DFT results

rhombohedral AgBi2SbS6 (R3) was studied in r2SCAN+rVV10 shifted to the HSE06 gap, where its computed onset above band gap equals 0.18 eV, its onset of direct absorption at 10 per μm equals 2.41 eV, its direct absorption at 589 nm equals 7.6 per μm and its efficiency of an ideal solar cell 0.5 μm thick by direct absorption equals 27.4 %.